DFT results

B2 Ta5 W4 [P4/mbm, #127] by r2SCAN meta-GGA => shear modulus 117 GPa, Young's modulus 306 GPa